Computed values

GGA-PBEsol gives GaBAl6N8 in Pm (remark: doubtful: the cell and its end members may not have kept one structure) a mixing enthalpy with respect to Pm GaAl3N4 and Pm BAl3N4 of 19.05 meV per atom.